initially clean Mo(100) with 2.5 F atoms added per nm², recoil ejection of MoF from the surface, single trajectory, E_recoil = 7.908 eV, whole-group kick of MoF (shared ligands counted) outward along the surface normal, 9 Mo-Mo + 1 F-Mo anchoring bonds, Mo depth 1.67 Å below the highest atom, 0.79 nm² cell at 0 K
functional: r2SCAN molecular dynamics
magnetic moment within the MoF's atomic spheres (at 167.4 fs): 3.90 μB
magnetic moment within the MoF's atomic spheres (at 216.43 fs): 3.92 μB